Calculated properties

MgScPt [Cmcm], -4.5% biaxial strain in the (001) plane, other dimensions held
functional: PET-OMat-S (machine-learned potential)
energy relative to the unstrained cell: 62.38 meV/atom
mean in-plane stress, positive in tension: -13.10 GPa